* cubic Ba3LaO12Ru2Ta2 in Pn-3m: r²SCAN stabilisation energy of non-collinear magnetic order with respect to the lowest-energy collinear order 0.0 meV per magnetic atom, noncollinear stabilization energy with the crystal structure held fixed 0.0 meV per magnetic atom, E(lowest coplanar or collinear) − E(noncoplanar) 0.0 meV per magnetic atom, E(trial's own order) − E(lowest order found, collinear or not) 0.0 meV per magnetic atom, net moment per magnetic atom from an unconstrained noncollinear calculation 0.50 μ_B, magnetisation μ₀M with spins free to rotate 0.04 T